compound; space group; case; method; remark; result
Ba6Pt2Au; P-31m; Sr substituting for Ba, 1 in 18; r2SCAN; -; near-Fermi-level density of states (DOS, window half-width ≈ 0.4 eV) 0.665 states/eV per atom
WIr3; Pm-3m; -; PBEsol; -; near-Fermi-level density of states (DOS, window half-width ≈ 0.4 eV) 0.744 states/eV per atom
Ti6N2O; P-31m; neutral Ti vacancy, 27 atoms per supercell; HSE06; -; near-Fermi-level density of states (DOS, window half-width ≈ 0.4 eV) 0.482 states/eV per atom
Ti2N; P-3m1; O substituting for N, 1 in 9; r2SCAN; -; near-Fermi-level density of states (DOS, window half-width ≈ 0.4 eV) 0.728 states/eV per atom
Ti2Nb2Mo2CoCu; P-4m2; -; PBEsol; -; "near-Fermi-level density of states (DOS, window half-width ≈ 0.4 eV) 0.873 states/eV per atom; spin polarization near the Fermi level 1.71 %; largest atomic spin magnetic moment 0.470 μB; E_mix (ref. TiNbMoCo and TiNbMoCu, both F-43m) 13.41 meV/atom"
Ag4Zn2Al; Cmmm; -; r2SCAN+SOC; doubtful; near-Fermi-level density of states (DOS, window half-width ≈ 0.4 eV) 0.259 states/eV per atom
La6Sb3As2Te; C2/m; neutral As vacancy, 36 atoms per supercell; r2SCAN+SOC; -; near-Fermi-level density of states (DOS, window half-width ≈ 0.4 eV) 0.370 states/eV per atom
Ni2Cu4Al9; P-3m1; neutral Ni interstitial, 45-atom cell; r2SCAN; -; near-Fermi-level density of states (DOS, window half-width ≈ 0.4 eV) 0.219 states/eV per atom